DFT results

DFT-r2SCAN predicts that LuMn3CoB (space group P6/mmm) has a mean atomic volume of 13.8 Å³ per atom.
r²SCAN+U predicts that AcCoO3 (space group Pm-3m) has a density ρ of 9.18 g cm⁻³ and a density of states at the Fermi level of 0.105 per eV per atom.
DFT-r2SCAN predicts that Nb2Mn2FeB2 (space group Pmmn) has a calculated E_gap of 0.00 eV.
DFT-r2SCAN gives scandium sesquichloride (space group Pbam) a density ρ of 2.34 g cm⁻³, an energy relative to competing phases of -22 meV per atom and a cohesive energy (E_coh) of 4.43 eV atom⁻¹.
DFT-HSE06 predicts that CaTh2I6 (space group C2/m) has a calculated direct band gap of 0.87 eV.
DFT-r2SCAN predicts that potassium niobate (space group Amm2) has a density ρ of 4.59 g cm⁻³ and a cohesive energy (E_coh) of 5.94 eV atom⁻¹. When it is measured, the density is 4.59 g/cm³ (298 K).
r²SCAN+rVV10 predicts that zinc hydroxide (space group Pmn2_1) has an E_form of -1.27 eV atom⁻¹. In the lab, Zn(OH)2 (phase not stated) shows a formation enthalpy of -642.2 kJ/mol (precipitate).
DFT-PBE predicts that thallium tantalum selenide (space group I-43m) has a calculated E_gap of 2.26 eV.
DFT-r2SCAN gives LaPt2Si (space group Pnma) an E_form of -1.15 eV atom⁻¹.
DFT-r2SCAN gives RhPd2Zn3 (space group P4/mmm) (without spin polarization) a density ρ of 10.36 g cm⁻³, a cohesive energy (E_coh) of 3.59 eV atom⁻¹ and a density of states at the Fermi level of 0.21 per eV per atom.
DFT-r2SCAN predicts that VBeSi (space group Pnma) has a mean atomic volume of 11.0 Å³ per atom.
DFT-PBE predicts that Li2NH (space group Pnma) has a net magnetization of 0.00 μ_B/atom.
DFT-PBE gives cryolite-type sodium yttrium bromide a bulk modulus B of 14 GPa.
DFT-r2SCAN predicts that Ba2FeSnO6 (space group P4/mmm) (remark: the magnetic order is undecided) has a site magnetic moment (max.) of 3.21 Bohr magnetons, a magnetization of 0.00 T, a magnitude of the spin polarisation of the Fermi-level density of states of 0.0 % and an E(lowest non-FM order) − E(FM) of -4 meV per magnetic atom.
DFT-HSE06 predicts that BiB2AsO6 (space group Pc) has a calculated E_gap of 5.37 eV.
derived from G₀W₀@HSE06 gives RbTlTeBr6 (space group F-43m) (start: HSE06) a G₀W₀ quasiparticle gap opening relative to HSE06 of 0.87 eV.